## Sc5Mn4Si6 (space group Immm)
PBE results
net magnetization: 0.59 μB per atom

## MnPTe3 (space group C2/m)
PBE results
net magnetization: 0.76 μB per atom

## MoWS4, sheet, +1.5% biaxial strain in its plane
PBEsol results
elastic strain energy: 6.543 meV per atom
mean normal membrane stress (tension positive): 2.538 N/m

## Al2SeS (space group R3m), at 3 GPa
PBE+D3(BJ) results
length of lattice vector a: 3.580 Å
lattice constant c: 45.94 Å
density ρ: 3.224 g/cc
average nearest-neighbor distance ⟨dNN⟩: 2.357 Å
smallest first-neighbour distance of selenium: 2.402 Å
maximum first-shell Se–neighbour separation r_max: 2.403 Å

## cubic perovskite calcium hafnate (space group Pm-3m), at 8 GPa
rVV10 results
theoretical electronic band gap: 3.73 eV

## BeCdSi2P4 (space group I-4), at 4 GPa
PBEsol results
theoretical electronic band gap: 1.15 eV

## Mg3P2 (magnesium phosphide) (space group P-3m1)
PBEsol results
effective mass of electrons: 0.33 m₀

## Mo2S3Te (space group Imm2)
PBE+D3(BJ) results
effective mass of electrons: 0.64 m₀

## GaSc3O6 (space group R3), +2% (0001) biaxial strain, out-of-plane dimension fixed
PBEsol results
effective mass of electrons: 1.76 m₀

## Hf3Ti2Ga3 (space group P6_3/mcm), (0001) biaxial strain, ε = -1.2%
LDA results
elastic strain energy: 5.071 meV per atom
average in-plane stress (σxx + σyy)/2 (tensile > 0): -3.969 GPa

## InAl5N6 (space group Cm)
HSE06@PBE results
theoretical electronic band gap: 3.92 eV

## Mn2AuPdNi4 (space group Pmmm)
r2SCAN results
remark: doubtful: it includes the strain energy of another functional's geometry
formation energy: -0.20 eV per atom

## Cd2Os2O7 (cadmium osmate) (space group Fd-3m), -2% axial strain in the [111] direction
r2SCAN results
volume: 12.0 Å^3/atom

## Cu6GeGa (space group Pmm2)
SevenNet-l3i5 (machine-learned potential) results
formation energy: -0.06 eV per atom

## AuNiSn2 (space group P-3m1)
PBE+rVV10L results
remark: doubtful: it includes the strain energy of another functional's geometry
formation energy: -0.26 eV per atom

## Fe4O5 (space group Cmcm)
PBE results
DOS within ~0.4 eV of EF: 0.668 states/eV per atom
electron spin polarization in an energy window around EF: -82.22 %
highest spin moment of any atom: 3.761 μB